First-principles data

RPBE//r²SCAN+rVV10 run on chlorine-passivated (2×1) reconstruction of the silicon (001) surface, outside the reaction site, reaction GeH3C4H9(g) → GeH2C4H9* + H* (dissociative adsorption) at the two atoms of one dimer (bare Si and bare Si), 2.36 nm² slab cell (remark: not checked against measurements) finished: adsorption energy before reaction (negative if bound) = 0.15 eV, reaction energy (from the separated reactants to the product) = -1.29 eV, reaction energy (from the separated reactants to the product, at the best site found) = -1.65 eV
HSE06 hybrid DFT run on Dy-doped wurtzite AlN with Dy on 25% of cation sites, relaxed lattice parameters and positions (zero stress), one Al36Dy12N48 SQS, no configurational averaging (remark: the same calculation in r2SCAN+rVV10 missed its lab check) finished: optical permittivity perpendicular to c = 4.82, optical permittivity along c = 4.93
r²SCAN ΔSCF on r²SCAN+rVV10 geometries run on α-cristobalite SiO2(101) surface with 4.9 Si-CH3 groups per nm², Cl atom (bonded to Si of the surface) of reacted Cl2 (split into CH3Cl (with CH3 from the slab, with no bond to the surface) and Cl (on Si)), adsorbate coverage of 0.61 per nm² (remark: not checked against measurements; other products may be lower) finished: core-level Cl 2p3/2 binding-energy shift (relative to Cl bonded to Cl in gaseous Cl2) = -3.00 eV, initial-state part of the Cl 2p3/2 shift (relative to Cl bonded to Cl in gaseous Cl2) = -1.81 eV, final-state (screening) part of the Cl 2p3/2 shift (relative to Cl bonded to Cl in gaseous Cl2) = -1.19 eV
one-shot HSE06 on r²SCAN+rVV10 orbitals and geometries run on freestanding anatase (I41/amd) TiO2 (101) slab with 4 cation layers, cell: 2×1, cell area: 39 Å², NH3 uptake: 2 per face per cell (remark: not checked against measurements; sensitive to the arrangement of H) finished: change in ionisation energy from the bare film (from the bulk band edge, mean of both faces) = -3.01 eV
rev-vdW-DF2 run on adsorbate-free Cu2O(111), ordered monolayer of the sulfonic acid C8H18O3S (R-SO3H → RSO3* + H*, R = octyl, H* on a surface anion) (remark: this kind of calculation missed its lab check; a non-stoichiometric surface may be more stable; at one density or more, not every molecule is bonded to the surface; at one density or more, protons moved, so the layer isn't quite the equation's product; at one density or more, includes a rearrangement of the surface) finished: packing density with the lowest energy per molecule (out of 3.23 and 4.84) = 3.23 molecules/nm²
r2SCAN meta-GGA run on S at the coincidence interface of Mo(110) with β-Si3N4(0001), most stable interstitial site, one solute atom per 1.05 nm², matched at 15:2 surface cells, rotated by 19.5°, Si3N4 strained by 3.6% and 1.5% (remark: not checked against measurements; an idealized interface, with no sites tried inside the Si3N4) finished: segregation energy from a substitutional site in bulk Mo (negative if bound) = -2.01 eV
PBE0-D3(BJ)/SMD//B3LYP-D4 with no outer waters run on the aqueous conversion of [Ce(HO2)2(H2O)5]⁺ (distorted tricapped trigonal prismatic, doublet, ligand bound by 2 O and 2 OH, protonated at coordinated O ×2) to [Ce(HO2)2(H2O)5]⁺ (dodecahedral, doublet, ligand bound by 2 O and 1 OH, protonated at O and coordinated O), ligand, in any protonation state: peroxide (remark: not checked against measurements) finished: standard Gibbs energy change at 25 °C = 9.1 kJ/mol
rev-vdW-DF2 run on elementary step CH3OH* → CH3O* + H* on EtCp-covered Ru(0001) (1.9 EtCp nm⁻²), simulation cell of 1.59 nm² in the surface plane (remark: this method missed its lab check on clean surfaces' barriers; any barrier to entering the layer is left out) finished: energy of the transition state relative to the gas-phase reactant = 0.05 eV